Simulation summary

Calculations on tetragonal Ba2MgS2I2 (space group I4/mmm) with MACE-MPA-0 (machine-learned potential) yield a shear modulus (VRH average) of 18.32 GPa, a Hill-averaged Young's modulus of 46.66 GPa, a single-crystal elastic constant C11 of 66.96 GPa, a single-crystal elastic constant C12 of 26.98 GPa, a single-crystal elastic constant C13 of 18.20 GPa and a single-crystal elastic constant C33 of 52.84 GPa.
With HSE06, we obtain for the (110) surface of IrRhIn2 (space group Fm-3m) (4.5 Å film) a work function of 4.6 eV.
Calculations on a Fe atom occupying an As lattice site in tetragonal cadmium diarsenide (space group I4_122) (1 out of 16) with PBEsol yield a net spin magnetisation per cell of 3 Bohr magnetons and a highest spin magnetic moment among all atomic sites of 2.530 Bohr magnetons.
Calculations on trigonal TaSiGe (space group P3_112) with PBEsol yield a transverse elastic wave velocity in the polycrystal of 3.571 km/s and a Debye temperature from elastic constants of 475.8 K.